First-principles data

1. CaPbSeS in P4mm: SevenNet-0 (machine-learned potential) bulk modulus 49 GPa